Q: What does r²SCAN+rVV10 give for Ba$_5$Ga$_2$Bi$_5$ in No. 12?
A: The ρλ along the worst axis is 94.0 ×10⁻¹⁶ Ω m².

Task: estimate the r2SCAN meta-GGA result for BaAu$_2$ZnGa in No. 119.
Answer: ρλ along the worst axis 34.6 ×10⁻¹⁶ Ω m²

Task: estimate the r2SCAN meta-GGA result for La$_4$Pd$_3$Ge in No. 25.
Answer: ρλ along the worst axis 66.5 ×10⁻¹⁶ Ω m²

Q: What does r2SCAN meta-GGA give for Ba$_2$AgZn$_3$Sn$_4$ in No. 115?
A: The ρλ along the worst axis is 37.1 ×10⁻¹⁶ Ω m².

Q: What does r2SCAN meta-GGA give for Li$_4$Cu$_2$GaGe in No. 115?
A: The ρλ along the worst axis is 13.6 ×10⁻¹⁶ Ω m².

Task: estimate the r2SCAN meta-GGA result for yttrium palladium borocarbide in No. 139.
Answer: ρλ along the worst axis 11.2 ×10⁻¹⁶ Ω m²

Task: estimate the r2SCAN meta-GGA result for Sc$_3$SbP in No. 59.
Answer: ρλ along the worst axis 60.3 ×10⁻¹⁶ Ω m²

Task: estimate the r2SCAN meta-GGA result for Sc$_3$Zr$_2$TiN$_6$ in No. 12.
Answer: ρλ along the worst axis 14.2 ×10⁻¹⁶ Ω m²

Q: What does r2SCAN meta-GGA give for Ti4N3 in R-3m?
A: The ρλ along the worst axis is 15.2 ×10⁻¹⁶ Ω m².

Q: What does r2SCAN meta-GGA give for Ni$_8$Au in No. 139?
A: The ρλ along the worst axis is 6.88 ×10⁻¹⁶ Ω m² and the transport spin polarization is 57 %.

Task: estimate the r2SCAN meta-GGA result for ZrTa$_3$B$_4$ in No. 25.
Answer: ρλ along the worst axis 33.2 ×10⁻¹⁶ Ω m²

Q: What does r2SCAN meta-GGA give for La$_3$PtAu$_3$ in No. 12?
A: The ρλ along the worst axis is 29.9 ×10⁻¹⁶ Ω m².